{"formula": "monoclinic NaLuCl4", "sg": "P2/c", "xc": "DFT (PBE)", "net spin moment [μ_B/atom]": 0.00}
{"formula": "orthorhombic NaPO2F2", "sg": "Pnma", "xc": "PBE0", "calculated Eg^dir [eV]": 7.94, "density ρ [g/cm³]": 2.27, "decomposition energy (negative if stable) [meV per atom]": 10}